Calculations on Ti₂CeO₆ (C2/c) with r2SCAN shifted to the HSE06 gap yield a 589 nm refractive index along an indicatrix axis inclined at 48° to a of 2.44, a b-axis refractive index at 589 nm of 2.51 and a principal refractive index at 589 nm (axis inclined 23° to c) of 2.62.
Calculations on AlTlRb₂O₄ (I4̄) with r2SCAN shifted to the HSE06 gap yield a real part of the refractive index at 589 nm with the electric field perpendicular to c of 1.89 and a real part of the refractive index for E ∥ c at 589 nm of 1.83.
Calculations on AlGa₂Te₃ (C2/m) with r2SCAN+rVV10 shifted to the HSE06 gap yield a 589 nm refractive index along an indicatrix axis inclined at 35° to a of 3.19, a b-axis refractive index at 589 nm of 3.26 and a principal refractive index at 589 nm (axis inclined 51° to c) of 3.38.
With r2SCAN shifted to the HSE06 gap, we obtain for RbH₂PO₄·H₂O (P2₁/c) a 589 nm refractive index along an indicatrix axis inclined at 38° to a of 1.50, a principal refractive index at 589 nm (axis inclined 24° to c) of 1.51 and a b-axis refractive index at 589 nm of 1.51.